Simulation summary

CaLu2O4 in Fd-3m by r²SCAN0 -> formation energy -3.67 eV atom⁻¹
Al₂B₃ in #166 by r²SCAN -> formation energy -0.03 eV atom⁻¹
chalcopyrite CdSiSb₂ by r²SCAN -> formation energy 0.01 eV atom⁻¹
V-phase Sc₂AlSi₂ by GGA-PBEsol -> formation energy -0.78 eV atom⁻¹